| Formula | Symmetry | Case | Functional | Remark | Result |
|---|---|---|---|---|---|
| monoclinic Gd2Mn2O7 | C2/m | - | PBEsol+SOC | - | largest spin moment on one atom 6.782 μB; largest orbital moment on one atom, in size 0.022 μB |
| trigonal Cs2LiCrH6 | P-3m1 | - | DFT-LDA | - | largest spin moment on one atom 2.826 μB |
| UO2Br | Cmcm | +2.4% uniaxial strain along [100], other dimensions held | r2SCAN+D3(BJ) | - | largest spin moment on one atom 0.887 μB; energy relative to the unstrained cell 13.10 meV/atom; uniaxial stress, positive in tension 8.133 GPa |
| tetragonal ScAgCu2F8 | I-4 | - | r2SCAN+D3(BJ)-ATM | - | largest spin moment on one atom 0.765 μB |
| monoclinic CaCr2S4 | P2/m | 120° spin-spiral state | AM05 | - | largest spin moment on one atom 2.838 μB; energy relative to the parallel start -1.618 meV per Cr atom |
| monoclinic C18H19I2FeN6O3S2 | Cc | - | r2SCAN+rVV10 | doubtful: the run may have ended in a false, metastable or unconverged electronic or spin state | largest spin moment on one atom 3.833 μB |
| cubic BeFe2Si | Fm-3m | cell parameters taken from CoFe2Si | HSE06 hybrid DFT | - | largest spin moment on one atom 1.061 μB |
| monoclinic LuCoF5 | C2/c | - | HSE06 hybrid DFT | - | largest spin moment on one atom 2.788 μB |